crystal  symmetry  functional  ΔE<sub>mix</sub> vs. Cm InGa<sub>5</sub>As<sub>3</sub>Sb<sub>3</sub> and Cm InGa<sub>5</sub>P<sub>3</sub>Sb<sub>3</sub> [meV/atom]
InGa5As2PSb3  Cm  DFT-PBE  3.372